| formula | symmetry | functional | heat of formation [eV per atom] |
|---|---|---|---|
| Ag4 Cd1 N2 | R-3m | DFT (PBEsol) | 0.89 |
| Y2ScAlN4 | Pmmm | hybrid DFT (HSE06) | -1.48 |